With r2SCAN, we obtain for ordered Zn₀.₅Cd₀.₅Se₂ (space group P2₁/c) a conduction-band effective mass of 0.35 m0.
Calculations on CH₇N₇O₄ (space group Pc) (+3.6% (001) biaxial strain) with LDA (remark: doubtful) yield a conduction-band effective mass of 8.30 m0.
With HSE06, we obtain for γ-tellurium(IV) oxide (space group P2₁2₁2₁) a conduction-band effective mass of 0.71 m0.
Calculations on ordered NbReS₃.₅Te₀.₅ (space group Pm) (+1% uniaxial deformation along [010]) with HLE17 (remark: doubtful: the gap is so narrow that the bands may be inverted) yield a conduction-band effective mass of 4.84 m0.
With r²SCAN+D3(BJ), we obtain for Sr₃Ga₃Ge₂TaO₁₄ (space group P321) (+3% (0001) biaxial strain) a conduction-band effective mass of 0.42 m0.
Calculations on Li2BaGeSTeSe2 (space group Cm) with AM05 yield a conduction-band effective mass of 0.37 m0.
With r2SCAN, we obtain for LaTiNO2 (space group Pmma) (remark: doubtful: the result may have an error that comes from the set-up or the analysis) a conduction-band effective mass of 0.50 m0.
Calculations on VNbO₅ (space group P4/nmm) (+1% uniaxial deformation along [001]) with PBEsol (remark: doubtful) yield a conduction-band effective mass of 0.92 m0.
Calculations on ordered Ba₁.₅Sr₀.₅WO₃F₄ (space group P1) with r2SCAN (remark: doubtful) yield a conduction-band effective mass of 1.98 m0.
With v2-sregTM, we obtain for H6VO3F3 (space group R3m) (at 6 GPa) (remark: doubtful) a conduction-band effective mass of 7.70 m0.
Calculations on Cu3AgCd2Si2Se4Te4 (space group C2) with TASK yield a conduction-band effective mass of 0.15 m0.
Calculations on PbCaSeO₆ (space group P312) with TASK yield a conduction-band effective mass of 0.55 m0.
With r²SCAN+rVV10+SOC, we obtain for MgHg2ZnTe4 (space group P-4m2) a conduction-band effective mass of 0.06 m0.
Calculations on ordered Mg₀.₄Hg₀.₂Zn₀.₄S (space group I-4m2) with PBEsol yield a conduction-band effective mass of 0.19 m0.
With PBEsol, we obtain for lanthanum lutetium oxide (space group P3m1) (-0.75% uniaxial deformation along [11-20]) a conduction-band effective mass of 1.08 m0.
With r²SCAN+rVV10, we obtain for Lu₂Ge₂O₅ (space group P-3m1) (with the lattice vectors of Sc₂Ge₂O₅) (remark: doubtful) a conduction-band effective mass of 0.59 m0.